DFT results

We ran r2SCAN+U on Li2CoSiO4 in Pmn21 and found that its distance to the convex hull is 0.0 meV atom⁻¹ and its calculated density is 3.38 g/cm3.
In the lab, CaMgSi2O6 (C2/c) shows a density of 3.275 g/cm³ (diopside, at STP). We ran r2SCAN on monoclinic calcium magnesium disilicate (CaMgSi2O6) in C2/c, No. 15 and found that its distance to the convex hull is 80 meV atom⁻¹, its crystal binding energy relative to isolated atoms is 6.13 eV/atom and its calculated density is 2.88 g/cm3.